compound	symmetry	functional	remark	hole mass (harmonic mean over directions) [m_e]
rhombohedral Cu1 Fe2 I1 O6	No. 146	GGA-PBEsol	doubtful: two programs disagree under PBEsol	2.976